Calculated properties

ZrCu2P2 [P-3m1]; r²SCAN; mean interband ε2 from 800 to 2500 nm: 22
NaSr₃Mg₈ [R3m]; r²SCAN; mean interband ε2 from 800 to 2500 nm: 38
LaPdPtSb₂ [P4/nmm]; r²SCAN; mean interband ε2 from 800 to 2500 nm: 30
Nb₂Te₃ [P2₁/m]; r²SCAN; mean interband ε2 from 800 to 2500 nm: 18
Y5Sn4 [P63/mcm]; r²SCAN; mean interband ε2 from 800 to 2500 nm: 27
Y₂MgIr₄Ge₃ [P4̄m2]; r²SCAN; mean interband ε2 from 800 to 2500 nm: 27
Ti₃TaN₂ [Cmcm]; r²SCAN; mean interband ε2 from 800 to 2500 nm: 26
YCu₂Ge₂ [P4/nmm]; r²SCAN; mean interband ε2 from 800 to 2500 nm: 27
Y₃Cu₄Sn₂Si₂ [Immm]; r²SCAN; mean interband ε2 from 800 to 2500 nm: 22
CrB-type calcium monosilicide; r²SCAN; mean interband ε2 from 800 to 2500 nm: 7.6
Ti₅In₂C₃ [R3̄m]; r²SCAN; mean interband ε2 from 800 to 2500 nm: 24
MgAuIn [F4̄3m]; r²SCAN; mean interband ε2 from 800 to 2500 nm: 26